Relaxed structures from a DFT study of Si substituting for Al at the metastable form of the coincidence interface of Al-terminated θ-CuAl2(001) with Ta-terminated WC-type TaN(0001)

They can include metastable forms and reference structures, such as a clean host or a free molecule. Learned potentials proposed many of the starting structures, and made any amorphous part.

A slab (Al62Cu31N45Ta60), relaxed in r2SCAN with the first 48 atoms held:
198
Lattice="6.0007 6.0007 0 -12.0015 6.0007 0 0 0 35.87" pbc="T T F"
N 1.967 2.003 13.746
N -9.244 5.205 13.701
N -1.64 5.608 13.749
N 5.959 5.995 13.748
N -4.458 6.418 13.737
N -7.236 7.208 13.728
N -5.248 9.198 13.729
N -0.849 2.811 13.8
N -3.647 3.6 13.75
N 3.955 4.006 13.758
N -6.449 4.395 13.77
N 1.171 4.793 13.791
N 3.167 6.791 13.792
N 0.359 7.603 13.777
N -2.434 8.411 13.771
Ta -2.058 4.021 15.233
Ta -4.83 4.807 15.187
Ta -7.667 5.622 15.172
Ta -0.032 5.969 15.22
Ta -10.415 6.375 15.155
Ta -2.847 6.792 15.186
Ta 1.994 7.993 15.224
Ta -8.406 8.381 15.191
Ta -3.663 9.628 15.174
Ta -6.42 10.367 15.196
Ta -1.217 1.165 15.271
Ta 0.796 3.179 15.269
Ta 2.786 5.175 15.32
Ta -5.641 7.603 15.251
Ta -0.816 8.777 15.311
Cu -6.507 4.689 17.241
Cu -2.725 8.471 17.238
Cu -9.609 7.434 17.337
Cu -5.468 11.582 17.341
Cu -2.266 2.542 17.418
Cu -0.575 4.23 17.422
Al -4.4 3.554 17.631
Al -8.997 4.958 17.6
Al -4.42 6.395 17.588
Al -1.588 6.365 17.612
Al 1.157 6.792 17.597
Al -7.696 9.639 17.56
Al -7.13 7.01 17.697
Al -5.054 9.099 17.7
Al 0.059 1.906 17.804
Al 1.781 4.058 17.799
Al 3.898 6.176 17.794
Al -0.806 8.773 18.719
Ta -1.244 1.205 6.514
Ta 0.756 3.206 6.514
Ta -2.042 4.003 6.514
Ta -4.841 4.802 6.507
Ta 2.757 5.206 6.515
Ta -7.642 5.603 6.5
Ta -0.041 6.003 6.515
Ta -10.445 6.406 6.503
Ta -2.84 6.802 6.507
Ta -5.642 7.604 6.5
Ta 1.959 8.003 6.515
Ta -8.445 8.406 6.504
Ta -0.84 8.802 6.508
Ta -3.642 9.604 6.5
Ta -6.445 10.406 6.504
N 1.955 2.007 7.98
N -0.843 2.805 7.99
N -3.642 3.603 7.987
N 3.955 4.007 7.981
N -6.442 4.402 7.979
N 1.157 4.805 7.99
N -9.245 5.205 7.973
N -1.641 5.603 7.987
N 5.955 6.007 7.98
N -4.442 6.403 7.978
N 3.157 6.805 7.991
N -7.245 7.206 7.973
N 0.359 7.604 7.988
N -2.441 8.404 7.979
N -5.245 9.206 7.974
Ta -1.239 1.199 9.416
Ta 0.762 3.2 9.416
Ta -2.037 3.998 9.415
Ta -4.837 4.797 9.406
Ta 2.762 5.2 9.417
Ta -7.637 5.598 9.396
Ta -0.036 5.998 9.416
Ta -10.44 6.4 9.399
Ta -2.836 6.798 9.405
Ta -5.637 7.599 9.397
Ta 1.964 7.998 9.416
Ta -8.439 8.401 9.401
Ta -0.836 8.798 9.41
Ta -3.637 9.599 9.396
Ta -6.439 10.401 9.402
N -9.241 5.202 10.846
N 1.957 2.007 10.859
N -0.841 2.802 10.879
N -3.64 3.599 10.87
N 3.957 4.005 10.863
N -6.441 4.398 10.861
N 1.161 4.802 10.88
N -1.638 5.602 10.87
N 5.956 6.005 10.86
N -4.441 6.402 10.858
N 3.16 6.801 10.881
N -7.241 7.203 10.851
N 0.36 7.602 10.876
N -2.436 8.402 10.862
N -5.242 9.202 10.851
Ta -1.239 1.201 12.337
Ta 0.761 3.2 12.337
Ta -2.037 3.998 12.325
Ta -4.84 4.798 12.311
Ta 2.763 5.199 12.34
Ta -7.637 5.597 12.295
Ta -0.035 6 12.329
Ta -10.441 6.402 12.293
Ta -2.837 6.801 12.311
Ta -5.639 7.6 12.303
Ta 1.962 7.997 12.33
Ta -8.439 8.402 12.305
Ta -0.837 8.799 12.333
Ta -3.636 9.598 12.295
Ta -6.441 10.401 12.306
Cu -8.833 8.35 19.326
Cu -6.392 10.786 19.32
Cu -3.445 1.903 19.364
Cu -5.902 5.185 19.425
Cu 0.049 5.4 19.355
Cu -3.217 7.866 19.433
Al -1.902 3.857 19.816
Al -10.274 6.227 19.884
Al -1.162 1.056 20.382
Al 0.883 3.118 20.381
Al -8.311 4.278 20.573
Al -7.084 7.12 20.622
Al -5.15 9.062 20.618
Al 3.753 4.208 20.745
Al -3.843 5.8 20.722
Al -5.182 3.075 20.763
Al 1.9 6.044 20.767
Al -1.12 7.123 20.756
Cu -3.091 2.15 21.731
Cu -0.204 5.036 21.727
Cu -9.204 8.026 21.661
Cu -6.08 11.148 21.676
Cu -6.156 5.12 21.782
Cu -3.16 8.12 21.781
Al 0.81 1.124 22.907
Al 1.857 4.118 22.947
Al 3.862 6.081 22.947
Al -5.193 7.138 22.942
Al -7.088 9.043 22.909
Al -1.079 3.033 22.965
Al -4.115 4.179 23.047
Al -8.22 6.044 22.953
Al -2.215 6.046 23.043
Al 0.759 7.16 23.017
Al -1.13 9.113 22.974
Al -4.105 10.185 22.965
Cu -3.149 2.098 24.121
Cu -9.177 8.094 24.089
Cu -3.17 8.122 24.145
Cu -6.14 11.114 24.144
Cu -6.165 5.129 24.209
Cu -0.17 5.093 24.17
Al 3.818 4.109 25.141
Al -7.157 7.162 25.232
Al 0.784 3.04 25.309
Al -5.233 3.072 25.322
Al -2.236 4.166 25.341
Al 1.902 6.019 25.312
Al -10.157 6.1 25.309
Al -1.093 7.152 25.333
Al -5.21 9.065 25.284
Al -1.121 1.127 25.37
Al -8.24 4.204 25.361
Al -4.13 6.094 25.379
Cu -3.248 2.119 26.502
Cu -3.136 8.145 26.507
Cu -0.197 5.109 26.663
Cu -6.186 5.155 26.689
Cu -9.161 8.233 26.673
Cu -6.234 11.017 26.711
Al -8.351 6.046 27.516
Al -6.73 8.544 27.48
Al 0.765 1.083 27.612
Al -0.943 8.944 27.577
Al -4.167 4.168 27.698
Al -2.184 6.124 27.677
Al -4.12 10.112 27.697
Al -1.388 3.229 27.826
Al 3.589 4.523 27.78
Cu 4.295 6.796 27.893
Al 1.219 3.645 28.008
Al 1.541 6.369 27.99
Al -4.794 6.868 27.985
Al -2.896 8.249 29.221
Al -3.349 2.244 29.277

A slab (Al61Cu31N45SiTa60), relaxed in r2SCAN with the first 48 atoms held:
198
Lattice="6.0007 6.0007 0 -12.0015 6.0007 0 0 0 35.87" pbc="T T F"
N 1.967 2.003 13.746
N -9.244 5.205 13.701
N -1.64 5.608 13.749
N 5.959 5.995 13.748
N -4.458 6.418 13.737
N -7.236 7.208 13.728
N -5.248 9.198 13.729
N -0.849 2.811 13.8
N -3.647 3.6 13.75
N 3.955 4.006 13.758
N -6.449 4.395 13.77
N 1.171 4.793 13.791
N 3.167 6.791 13.792
N 0.359 7.603 13.777
N -2.434 8.411 13.771
Ta -2.058 4.021 15.233
Ta -4.83 4.807 15.187
Ta -7.667 5.622 15.172
Ta -0.032 5.969 15.22
Ta -10.415 6.375 15.155
Ta -2.847 6.792 15.186
Ta 1.994 7.993 15.224
Ta -8.406 8.381 15.191
Ta -3.663 9.628 15.174
Ta -6.42 10.367 15.196
Ta -1.217 1.165 15.271
Ta 0.796 3.179 15.269
Ta 2.786 5.175 15.32
Ta -5.641 7.603 15.251
Ta -0.816 8.777 15.311
Cu -6.507 4.689 17.241
Cu -2.725 8.471 17.238
Cu -9.609 7.434 17.337
Cu -5.468 11.582 17.341
Cu -2.266 2.542 17.418
Cu -0.575 4.23 17.422
Al -4.4 3.554 17.631
Al -8.997 4.958 17.6
Al -4.42 6.395 17.588
Al -1.588 6.365 17.612
Al 1.157 6.792 17.597
Al -7.696 9.639 17.56
Al -7.13 7.01 17.697
Al -5.054 9.099 17.7
Al 0.059 1.906 17.804
Al 1.781 4.058 17.799
Al 3.898 6.176 17.794
Al -0.806 8.773 18.719
Ta -1.244 1.205 6.514
Ta 0.756 3.206 6.513
Ta -2.042 4.003 6.514
Ta -4.841 4.802 6.507
Ta 2.757 5.206 6.514
Ta -7.642 5.603 6.5
Ta -0.041 6.003 6.515
Ta -10.445 6.406 6.503
Ta -2.84 6.802 6.507
Ta -5.642 7.604 6.5
Ta 1.959 8.003 6.515
Ta -8.445 8.406 6.504
Ta -0.84 8.802 6.508
Ta -3.642 9.604 6.5
Ta -6.445 10.406 6.504
N 1.955 2.007 7.98
N -0.843 2.805 7.99
N -3.642 3.603 7.987
N 3.955 4.007 7.981
N -6.442 4.402 7.979
N 1.157 4.805 7.99
N -9.245 5.205 7.973
N -1.641 5.603 7.987
N 5.955 6.007 7.98
N -4.442 6.403 7.978
N 3.157 6.805 7.99
N -7.245 7.206 7.973
N 0.359 7.604 7.988
N -2.441 8.404 7.979
N -5.245 9.206 7.973
Ta -1.239 1.199 9.416
Ta 0.762 3.2 9.416
Ta -2.037 3.998 9.415
Ta -4.837 4.797 9.405
Ta 2.762 5.2 9.417
Ta -7.637 5.598 9.396
Ta -0.036 5.998 9.416
Ta -10.44 6.4 9.399
Ta -2.836 6.798 9.405
Ta -5.637 7.599 9.397
Ta 1.964 7.998 9.416
Ta -8.439 8.401 9.401
Ta -0.836 8.798 9.409
Ta -3.637 9.599 9.396
Ta -6.439 10.401 9.402
N -9.241 5.202 10.846
N 1.957 2.007 10.859
N -0.841 2.802 10.879
N -3.64 3.599 10.87
N 3.957 4.005 10.863
N -6.441 4.398 10.861
N 1.161 4.802 10.88
N -1.638 5.602 10.87
N 5.956 6.005 10.86
N -4.441 6.402 10.858
N 3.16 6.801 10.881
N -7.241 7.203 10.851
N 0.36 7.602 10.875
N -2.436 8.402 10.861
N -5.242 9.202 10.851
Ta -1.239 1.201 12.337
Ta 0.761 3.2 12.336
Ta -2.037 3.999 12.325
Ta -4.84 4.798 12.311
Ta 2.763 5.2 12.34
Ta -7.637 5.597 12.295
Ta -0.035 6 12.329
Ta -10.441 6.402 12.293
Ta -2.837 6.801 12.311
Ta -5.639 7.6 12.303
Ta 1.962 7.997 12.33
Ta -8.439 8.402 12.305
Ta -0.837 8.799 12.333
Ta -3.636 9.598 12.295
Ta -6.441 10.401 12.306
Cu -3.44 1.901 19.331
Cu 0.032 5.396 19.349
Cu -8.82 8.333 19.34
Cu -6.388 10.777 19.316
Cu -5.938 5.184 19.444
Cu -3.203 7.893 19.442
Al -1.932 3.877 19.846
Al -10.264 6.223 19.901
Al -1.145 1.066 20.363
Al 0.893 3.108 20.385
Al -8.299 4.28 20.614
Al -5.138 9.05 20.622
Al -5.153 3.085 20.738
Al 3.764 4.203 20.739
Al -3.874 5.842 20.711
Al 1.913 6.038 20.719
Al -7.058 7.115 20.655
Al -1.113 7.134 20.749
Cu -3.071 2.143 21.676
Cu -0.183 5.053 21.707
Cu -9.164 8.041 21.689
Cu -6.054 11.156 21.655
Cu -6.127 5.098 21.821
Cu -3.144 8.105 21.81
Al 0.835 1.16 22.886
Al -1.069 3.041 22.887
Al 1.878 4.118 22.93
Al 3.866 6.082 22.912
Al -7.047 9.031 22.916
Al -4.053 10.187 22.941
Al -4.054 4.166 23.005
Al -8.163 6.049 23.008
Al -2.194 6.045 23.021
Al -5.16 7.101 22.981
Al 0.8 7.151 22.957
Al -1.12 9.085 22.997
Cu -3.101 2.09 24.093
Cu -0.151 5.098 24.144
Cu -9.123 8.111 24.111
Cu -6.113 11.12 24.068
Cu -3.148 8.1 24.215
Cu -6.135 5.088 24.264
Al -5.148 2.99 25.195
Al 3.841 4.147 25.208
Al 1.887 6.05 25.203
Al -10.039 6.064 25.24
Al -5.218 9.064 25.188
Al -1.044 1.153 25.261
Al 0.818 3.056 25.288
Al -2.147 4.137 25.251
Al -7.09 7.129 25.343
Al -1.119 7.13 25.314
Al -8.2 4.116 25.433
Al -4.095 6.023 25.404
Cu -6.098 11.021 26.516
Cu -3.19 1.982 26.606
Cu -3.35 8.095 26.618
Cu -9.065 8.156 26.615
Cu -6.108 4.809 26.742
Cu -0.049 5.148 26.74
Al -1.118 2.971 27.52
Al -3.761 4.13 27.466
Al 0.347 7.78 27.505
Al 0.937 0.992 27.605
Al -8.073 6.081 27.624
Cu 4.476 6.535 27.718
Al -6.136 8.638 27.723
Al -4.061 10.369 27.682
Si 3.964 4.183 27.801
Al -2.146 6.247 27.751
Al 1.431 3.541 27.974
Al 2.132 6.009 27.966
Al -4.886 6.383 28.114
Al -1.648 9.307 28.107
Al -3.767 8.324 29.336

A slab (Al61Cu31N45SiTa60), relaxed in r2SCAN with the first 48 atoms held:
198
Lattice="6.0007 6.0007 0 -12.0015 6.0007 0 0 0 35.87" pbc="T T F"
N 1.967 2.003 13.746
N -9.244 5.205 13.701
N -1.64 5.608 13.749
N 5.959 5.995 13.748
N -4.458 6.418 13.737
N -7.236 7.208 13.728
N -5.248 9.198 13.729
N -0.849 2.811 13.8
N -3.647 3.6 13.75
N 3.955 4.006 13.758
N -6.449 4.395 13.77
N 1.171 4.793 13.791
N 3.167 6.791 13.792
N 0.359 7.603 13.777
N -2.434 8.411 13.771
Ta -2.058 4.021 15.233
Ta -4.83 4.807 15.187
Ta -7.667 5.622 15.172
Ta -0.032 5.969 15.22
Ta -10.415 6.375 15.155
Ta -2.847 6.792 15.186
Ta 1.994 7.993 15.224
Ta -8.406 8.381 15.191
Ta -3.663 9.628 15.174
Ta -6.42 10.367 15.196
Ta -1.217 1.165 15.271
Ta 0.796 3.179 15.269
Ta 2.786 5.175 15.32
Ta -5.641 7.603 15.251
Ta -0.816 8.777 15.311
Cu -6.507 4.689 17.241
Cu -2.725 8.471 17.238
Cu -9.609 7.434 17.337
Cu -5.468 11.582 17.341
Cu -2.266 2.542 17.418
Cu -0.575 4.23 17.422
Al -4.4 3.554 17.631
Al -8.997 4.958 17.6
Al -4.42 6.395 17.588
Al -1.588 6.365 17.612
Al 1.157 6.792 17.597
Al -7.696 9.639 17.56
Al -7.13 7.01 17.697
Al -5.054 9.099 17.7
Al 0.059 1.906 17.804
Al 1.781 4.058 17.799
Al 3.898 6.176 17.794
Al -0.806 8.773 18.719
Ta -1.244 1.205 6.514
Ta 0.756 3.206 6.513
Ta -2.042 4.003 6.514
Ta -4.841 4.802 6.507
Ta 2.757 5.206 6.514
Ta -7.642 5.603 6.5
Ta -0.041 6.003 6.515
Ta -10.445 6.406 6.503
Ta -2.84 6.802 6.507
Ta -5.642 7.604 6.5
Ta 1.959 8.003 6.515
Ta -8.445 8.406 6.504
Ta -0.84 8.802 6.508
Ta -3.642 9.604 6.5
Ta -6.445 10.406 6.504
N 1.955 2.007 7.98
N -0.843 2.805 7.989
N -3.642 3.603 7.987
N 3.955 4.007 7.981
N -6.442 4.402 7.979
N 1.157 4.805 7.99
N -9.245 5.205 7.973
N -1.641 5.603 7.987
N 5.955 6.007 7.98
N -4.442 6.403 7.978
N 3.157 6.805 7.99
N -7.245 7.206 7.973
N 0.358 7.604 7.988
N -2.441 8.404 7.979
N -5.245 9.206 7.973
Ta -1.239 1.2 9.416
Ta 0.762 3.2 9.416
Ta -2.037 3.998 9.415
Ta -4.837 4.797 9.405
Ta 2.762 5.2 9.417
Ta -7.637 5.598 9.396
Ta -0.036 5.998 9.416
Ta -10.44 6.4 9.399
Ta -2.836 6.798 9.405
Ta -5.637 7.599 9.397
Ta 1.964 7.998 9.416
Ta -8.439 8.401 9.401
Ta -0.836 8.798 9.409
Ta -3.637 9.599 9.396
Ta -6.439 10.401 9.402
N -9.241 5.202 10.846
N 1.957 2.007 10.859
N -0.841 2.802 10.879
N -3.64 3.599 10.87
N 3.957 4.006 10.863
N -6.441 4.398 10.861
N 1.161 4.802 10.88
N -1.638 5.602 10.87
N 5.955 6.005 10.86
N -4.441 6.402 10.858
N 3.16 6.801 10.881
N -7.241 7.203 10.851
N 0.36 7.602 10.875
N -2.436 8.402 10.861
N -5.242 9.202 10.851
Ta -1.239 1.201 12.337
Ta 0.761 3.2 12.336
Ta -2.037 3.998 12.325
Ta -4.84 4.798 12.311
Ta 2.763 5.199 12.34
Ta -7.637 5.597 12.295
Ta -0.035 6 12.329
Ta -10.441 6.402 12.293
Ta -2.837 6.801 12.311
Ta -5.639 7.6 12.303
Ta 1.962 7.997 12.33
Ta -8.439 8.402 12.305
Ta -0.837 8.799 12.333
Ta -3.636 9.598 12.295
Ta -6.441 10.401 12.306
Cu -3.443 1.913 19.347
Cu 0.047 5.396 19.348
Cu -8.826 8.348 19.322
Cu -6.375 10.773 19.324
Cu -5.919 5.182 19.44
Cu -3.204 7.887 19.445
Al -1.908 3.864 19.851
Al -10.256 6.219 19.909
Al -1.145 1.051 20.374
Al 0.89 3.109 20.372
Al -8.302 4.26 20.604
Al -7.079 7.114 20.626
Al -5.141 9.036 20.635
Al 3.762 4.205 20.738
Al -3.871 5.835 20.724
Al 1.916 6.045 20.733
Al -5.169 3.08 20.761
Al -1.112 7.124 20.75
Cu -3.077 2.141 21.703
Cu -0.181 5.038 21.705
Cu -9.194 8.03 21.653
Cu -6.068 11.127 21.682
Cu -6.134 5.118 21.812
Cu -3.145 8.103 21.815
Al 0.811 1.132 22.873
Al -1.076 3.027 22.914
Al 1.891 4.119 22.924
Al -8.217 6.04 22.93
Al 3.87 6.078 22.941
Al -7.077 9.036 22.914
Al -4.087 4.166 23.04
Al -2.203 6.022 23.003
Al -5.16 7.132 22.992
Al 0.805 7.164 22.972
Al -1.108 9.108 22.978
Al -4.083 10.153 22.979
Cu -3.127 2.103 24.12
Cu -0.131 5.08 24.117
Cu -9.172 8.109 24.085
Cu -6.118 11.079 24.14
Cu -3.114 8.113 24.217
Cu -6.128 5.115 24.259
Al 3.844 4.121 25.199
Al -10.131 6.078 25.21
Al -1.041 7.101 25.226
Al -7.182 7.157 25.171
Al -1.092 1.129 25.293
Al 0.781 3.031 25.278
Al -5.194 3.064 25.303
Al -8.195 4.221 25.34
Al -2.194 4.162 25.27
Al 1.932 6.056 25.256
Al -5.163 9.021 25.336
Al -4.056 6.106 25.414
Cu -3.276 2.117 26.615
Cu -0.055 5.129 26.612
Cu -2.903 8.137 26.606
Cu -9.163 8.233 26.663
Cu -6.13 10.927 26.689
Cu -6.167 5.389 26.79
Al -8.622 6.011 27.445
Al 0.758 1.058 27.548
Al -4.063 4.247 27.538
Al -6.711 8.24 27.506
Al -1.272 3.106 27.604
Al -0.047 7.75 27.637
Al -2.078 5.926 27.721
Cu 4.34 6.632 27.706
Si -7.554 3.797 27.906
Al -4.218 9.815 27.92
Al 1.268 3.615 27.99
Al 3.801 4.292 27.952
Al 1.938 6.182 28.021
Al -4.568 6.915 28.101
Al -2.478 8.007 29.343

A slab (Al61Cu31N45SiTa60), relaxed in r2SCAN with the first 48 atoms held:
198
Lattice="6.0007 6.0007 0 -12.0015 6.0007 0 0 0 35.87" pbc="T T F"
N 1.967 2.003 13.746
N -9.244 5.205 13.701
N -1.64 5.608 13.749
N 5.959 5.995 13.748
N -4.458 6.418 13.737
N -7.236 7.208 13.728
N -5.248 9.198 13.729
N -0.849 2.811 13.8
N -3.647 3.6 13.75
N 3.955 4.006 13.758
N -6.449 4.395 13.77
N 1.171 4.793 13.791
N 3.167 6.791 13.792
N 0.359 7.603 13.777
N -2.434 8.411 13.771
Ta -2.058 4.021 15.233
Ta -4.83 4.807 15.187
Ta -7.667 5.622 15.172
Ta -0.032 5.969 15.22
Ta -10.415 6.375 15.155
Ta -2.847 6.792 15.186
Ta 1.994 7.993 15.224
Ta -8.406 8.381 15.191
Ta -3.663 9.628 15.174
Ta -6.42 10.367 15.196
Ta -1.217 1.165 15.271
Ta 0.796 3.179 15.269
Ta 2.786 5.175 15.32
Ta -5.641 7.603 15.251
Ta -0.816 8.777 15.311
Cu -6.507 4.689 17.241
Cu -2.725 8.471 17.238
Cu -9.609 7.434 17.337
Cu -5.468 11.582 17.341
Cu -2.266 2.542 17.418
Cu -0.575 4.23 17.422
Al -4.4 3.554 17.631
Al -8.997 4.958 17.6
Al -4.42 6.395 17.588
Al -1.588 6.365 17.612
Al 1.157 6.792 17.597
Al -7.696 9.639 17.56
Al -7.13 7.01 17.697
Al -5.054 9.099 17.7
Al 0.059 1.906 17.804
Al 1.781 4.058 17.799
Al 3.898 6.176 17.794
Al -0.806 8.773 18.719
Ta -1.244 1.205 6.514
Ta 0.756 3.206 6.514
Ta -2.042 4.003 6.514
Ta -4.841 4.802 6.507
Ta 2.757 5.206 6.515
Ta -7.642 5.603 6.5
Ta -0.041 6.003 6.515
Ta -10.445 6.406 6.503
Ta -2.84 6.802 6.507
Ta -5.642 7.604 6.5
Ta 1.959 8.003 6.515
Ta -8.445 8.406 6.504
Ta -0.84 8.802 6.508
Ta -3.642 9.604 6.5
Ta -6.445 10.406 6.504
N 1.955 2.007 7.98
N -0.843 2.804 7.99
N -3.642 3.603 7.987
N 3.955 4.007 7.981
N -6.442 4.402 7.979
N 1.157 4.805 7.99
N -9.245 5.205 7.973
N -1.641 5.603 7.987
N 5.955 6.007 7.98
N -4.442 6.403 7.978
N 3.157 6.805 7.991
N -7.245 7.206 7.974
N 0.358 7.604 7.989
N -2.441 8.404 7.979
N -5.245 9.206 7.974
Ta -1.239 1.199 9.416
Ta 0.762 3.2 9.416
Ta -2.037 3.998 9.415
Ta -4.837 4.797 9.406
Ta 2.762 5.2 9.418
Ta -7.637 5.598 9.396
Ta -0.036 5.998 9.416
Ta -10.44 6.4 9.399
Ta -2.836 6.798 9.406
Ta -5.638 7.599 9.397
Ta 1.964 7.998 9.416
Ta -8.439 8.401 9.401
Ta -0.836 8.798 9.41
Ta -3.637 9.599 9.396
Ta -6.439 10.401 9.402
N -9.241 5.202 10.846
N 1.957 2.007 10.859
N -0.841 2.802 10.879
N -3.64 3.599 10.87
N 3.957 4.005 10.863
N -6.441 4.398 10.861
N 1.161 4.802 10.88
N -1.638 5.601 10.87
N 5.955 6.005 10.86
N -4.441 6.402 10.858
N 3.16 6.801 10.881
N -7.241 7.203 10.851
N 0.36 7.602 10.876
N -2.436 8.402 10.862
N -5.242 9.202 10.851
Ta -1.239 1.201 12.338
Ta 0.761 3.2 12.337
Ta -2.038 3.998 12.325
Ta -4.84 4.797 12.311
Ta 2.762 5.199 12.34
Ta -7.637 5.597 12.295
Ta -0.035 6 12.329
Ta -10.441 6.402 12.293
Ta -2.837 6.801 12.311
Ta -5.639 7.6 12.303
Ta 1.962 7.997 12.33
Ta -8.439 8.402 12.305
Ta -0.837 8.799 12.333
Ta -3.636 9.598 12.295
Ta -6.441 10.401 12.306
Cu -8.849 8.354 19.324
Cu -6.392 10.785 19.317
Cu -3.446 1.91 19.366
Cu -5.891 5.186 19.427
Cu 0.063 5.4 19.363
Cu -3.214 7.861 19.431
Al -1.89 3.854 19.815
Al -10.271 6.232 19.883
Al -1.167 1.065 20.384
Al 0.885 3.12 20.399
Al -8.312 4.275 20.576
Al -7.1 7.122 20.613
Al -5.154 9.046 20.606
Al 3.751 4.211 20.735
Al -3.834 5.798 20.735
Al -5.175 3.08 20.774
Al 1.907 6.06 20.786
Al -1.12 7.128 20.758
Cu -3.084 2.164 21.745
Cu -0.204 5.048 21.738
Cu -9.195 8.046 21.673
Cu -6.067 11.151 21.656
Cu -6.155 5.129 21.779
Cu -3.162 8.12 21.783
Al 0.818 1.139 22.893
Al 1.869 4.126 22.946
Al -8.227 6.057 22.945
Al -5.186 7.148 22.941
Al -7.085 9.049 22.899
Al -4.092 10.182 22.949
Al -1.079 3.036 22.979
Al 3.857 6.108 22.955
Al 0.787 7.195 23.027
Al -1.137 9.12 22.969
Al -4.1 4.196 23.064
Al -2.206 6.074 23.052
Cu -9.188 8.112 24.12
Cu -6.129 11.116 24.1
Cu -3.141 2.134 24.181
Cu -0.147 5.117 24.16
Cu -6.164 5.151 24.193
Cu -3.156 8.13 24.17
Al 3.832 4.144 25.123
Al -7.15 7.192 25.197
Al -1.127 1.117 25.343
Al 0.757 3.031 25.315
Al -8.22 4.222 25.337
Al -10.171 6.101 25.306
Al 1.926 6.068 25.32
Al -1.047 7.213 25.325
Al -5.191 9.083 25.268
Al -5.211 3.131 25.35
Al -2.219 4.199 25.351
Al -4.126 6.124 25.377
Cu -0.122 5.131 26.567
Cu -3.051 8.141 26.551
Cu -3.277 2.183 26.653
Cu -6.171 5.288 26.683
Cu -9.156 8.237 26.7
Cu -6.215 11.006 26.674
Al -8.386 6.031 27.495
Al -6.699 8.499 27.465
Al 0.705 1.118 27.571
Al -4.123 4.267 27.603
Al -0.964 9.149 27.596
Al -2.165 6.1 27.698
Al -4.128 10.083 27.696
Al -1.371 3.261 27.839
Al 3.627 4.497 27.76
Cu 4.289 6.785 27.824
Al 1.707 6.394 28.037
Al 1.246 3.631 28.075
Al -4.71 6.912 28.064
Si -0.281 5.327 29.121
Al -2.793 8.303 29.265
